Calculated properties

Q: What does PBE give for the NH-bridged dimer HO–Si(O)–NH–Si–H?
A: The strain and crowding energy E_strain+crowding is 0.49 eV per dimer.

Q: What does PBE give for the Si–Si dimer with its dangling bonds capped by –Br (left) and –NH2 (right) under an applied strain of −1%?
A: The strain and crowding energy E_strain+crowding is -0.02 eV per dimer and the ionization energy is 4.68 eV.